Au8In2Ge [Immm], (001) face, t_film = 5.9 Å | TM (remark: doubtful) | density of states within about 0.2 eV of the Fermi energy 0.340 states/eV per atom
CaScSe2 [R-3m], (10-10) face, t_film = 4.5 Å | DFT-LDA | density of states within about 0.2 eV of the Fermi energy 0.783 states/eV per atom
IrRhNi2Al4 [R-3m] | DFT-LDA | density of states within about 0.2 eV of the Fermi energy 0.557 states/eV per atom
CuZnAs [P-3m1], (0001) face, t_film = 21.6 Å | r2SCAN meta-GGA | density of states within about 0.2 eV of the Fermi energy 0.401 states/eV per atom
Co2GaAl, (110) film, about 8 Å thick, with Mn for the outermost Al | HSEsol | density of states within about 0.2 eV of the Fermi energy 0.344 states/eV per atom | spin polarization around the Fermi energy -17.18 % | largest local spin magnetic moment μ_spin 3.919 μB
Mg3Pd2In [P4/mmm], (110) surface, 6.6 Å film | HSE06 hybrid DFT | density of states within about 0.2 eV of the Fermi energy 0.250 states/eV per atom
Ga2PSb, (010) film, about 7 Å thick ({11-20} on the underlying hexagonal axes), with B for the outermost Ga | DFT (PBEsol) | density of states within about 0.2 eV of the Fermi energy 0.336 states/eV per atom
Mg2Au3Bi [P4/mmm], (101) surface, 6.3 Å film | HSE06 hybrid DFT (remark: doubtful) | density of states within about 0.2 eV of the Fermi energy 0.336 states/eV per atom